Calculated properties

Crystal; Symmetry; System; Theory; Result
trigonal Au₂Ca₃; P3̄m1; -; PET-MAD-S 1.6 (machine-learned potential); wavenumber of the lowest-lying optical phonon at the Brillouin zone centre (negative if imaginary) 56.61 cm⁻¹
monoclinic ZrHf₂S₂Se₄; C2/m; -1% (001) biaxial strain; r2SCAN+D3(BJ); cell volume per atom 24.1 Å3/atom
tetragonal MoNb₇; I4/mmm; -; DFT (LDA); average DOS within approximately ±0.2 eV of the Fermi level 1.272 states/eV per atom
tetragonal InCuGeS₄; I4̄; -; DFT-PBEsol; wavenumber of the lowest-lying optical phonon at the Brillouin zone centre (negative if imaginary) 83.86 cm⁻¹